Within PBEsol+DMFT, zeta-vanadium pentoxide is found to have a maximum dynamically screened moment of a d shell in the paramagnetic state of 0.062 Bohr magnetons and a maximum equal-time d-shell moment of 1.465 Bohr magnetons. The Ti$_{\mathrm{Hf}}$ defect (next to 6 N) in Hf$_2$VCN$_2$ (P3m1) (1/8 substitution) was studied in PBEsol+DMFT (remark: doubtful: the cells may differ in a second way, such as a distortion that only some of them made, so their differences needn't come from the stated change), where its maximum dynamically screened moment of a d shell in the paramagnetic state equals 0.448 Bohr magnetons and its maximum equal-time d-shell moment equals 1.853 Bohr magnetons. Within PBEsol+DMFT, NaLiMnI$_2$Br$_2$ (C2) is found to have a maximum dynamically screened moment of a d shell in the paramagnetic state of 4.857 Bohr magnetons and a maximum equal-time d-shell moment of 4.872 Bohr magnetons. The Ge$_{\mathrm{Si}}$ defect in iron silicide (Fe$_5$Si) (P4/mmm) (1/4 substitution) was studied in PBEsol+DMFT, where its maximum dynamically screened moment of a d shell in the paramagnetic state equals 2.090 Bohr magnetons and its maximum equal-time d-shell moment equals 2.480 Bohr magnetons. TiTaIr$_2$ intermetallic (P4/mmm) was studied in PBEsol+DMFT, where its maximum dynamically screened moment of a d shell in the paramagnetic state equals 0.089 Bohr magnetons, its maximum equal-time d-shell moment equals 1.561 Bohr magnetons and its effective mass enhancement equals 1.057. MnFe$_2$Pt$_2$Ni$_5$ intermetallic (P4/mmm) was studied in PBEsol+DMFT, where its maximum dynamically screened moment of a d shell in the paramagnetic state equals 3.331 Bohr magnetons and its maximum equal-time d-shell moment equals 3.534 Bohr magnetons. Within PBEsol+DMFT, IrRhIn$_2$ intermetallic (Fm$\bar{3}$m) is found to have a maximum dynamically screened moment of a d shell in the paramagnetic state of 0.113 Bohr magnetons, a maximum equal-time d-shell moment of 1.136 Bohr magnetons and an effective mass enhancement of 1.095. Within PBEsol+DMFT, 1T-niobium disulfide is found to have a maximum dynamically screened moment of a d shell in the paramagnetic state of 0.155 Bohr magnetons, a maximum equal-time d-shell moment of 1.675 Bohr magnetons and an effective mass enhancement of 1.114. Within PBEsol+DMFT, FePtMn$_3$Ni$_3$ intermetallic (Pm) is found to have a maximum dynamically screened moment of a d shell in the paramagnetic state of 3.387 Bohr magnetons and a maximum equal-time d-shell moment of 3.585 Bohr magnetons. Within PBEsol+DMFT, MoMnFeAl intermetallic (F$\bar{4}$3m) is found to have a maximum dynamically screened moment of a d shell in the paramagnetic state of 0.165 Bohr magnetons, a maximum equal-time d-shell moment of 1.860 Bohr magnetons and an effective mass enhancement of 1.309. The Te$_{\mathrm{Mo}}$ defect in cubic perovskite BaMoO$_3$ (12.5% Te substitution) was studied in PBEsol+DMFT, where its maximum dynamically screened moment of a d shell in the paramagnetic state equals 1.050 Bohr magnetons and its maximum equal-time d-shell moment equals 1.952 Bohr magnetons. A neutral Br vacancy in H4MnO2Br2 (C2/m) (36-atom cell) was studied in PBEsol+DMFT (remark: not the ground state), where its maximum dynamically screened moment of a d shell in the paramagnetic state equals 4.874 Bohr magnetons and its maximum equal-time d-shell moment equals 4.887 Bohr magnetons. ScNi7 (P-6m2) was studied in PBEsol+DMFT, where its maximum dynamically screened moment of a d shell in the paramagnetic state equals 0.229 Bohr magnetons and its maximum equal-time d-shell moment equals 1.039 Bohr magnetons. Within PBEsol+DMFT, the (010) surface of CoCrP2 (P21/m) (9.2 Å film) is found to have a maximum dynamically screened moment of a d shell in the paramagnetic state of 1.480 Bohr magnetons and a maximum equal-time d-shell moment of 2.410 Bohr magnetons. Co substituting for Cu in Cu3TaS3Te (R3m) (1 in 12) was studied in PBEsol+DMFT, where its maximum dynamically screened moment of a d shell in the paramagnetic state equals 1.874 Bohr magnetons and its maximum equal-time d-shell moment equals 2.009 Bohr magnetons. Within PBEsol+DMFT, Fe$_3$Co$_3$NiPt intermetallic (C2/m) is found to have a maximum dynamically screened moment of a d shell in the paramagnetic state of 2.118 Bohr magnetons and a maximum equal-time d-shell moment of 2.537 Bohr magnetons.